Calculations on CClN (Pmmn) with AFQMC yield a cohesive energy E_c of 4.254 eV atom⁻¹.

With AFQMC, we obtain for CBrN (Imm2) a cohesive energy E_c of 4.089 eV atom⁻¹.

Calculations on AgGaS2 (P3m1) with AFQMC yield a cohesive energy E_c of 3.486 eV atom⁻¹.

Calculations on AsSI (arsenic sulfoiodide) (P-1) with AFQMC yield a cohesive energy E_c of 2.637 eV atom⁻¹.